Calculated properties

| Formula | Symmetry | Theory | Result |
|---|---|---|---|
| rhombohedral GeSiCSn | R3m | SCAN | electronic density of states near the Fermi level (within about 0.2 eV) 0.348 states/eV per atom; mean magnitude of the group velocity on the Fermi surface 8.604 10⁵ m/s |
| tetragonal manganese indium gallium carbide Mn6InGaC2 | P4/mmm | TPSS | electronic density of states near the Fermi level (within about 0.2 eV) 0.701 states/eV per atom; spin polarisation in the vicinity of the Fermi level -42.69 %; largest on-site spin moment 2.749 μ_B |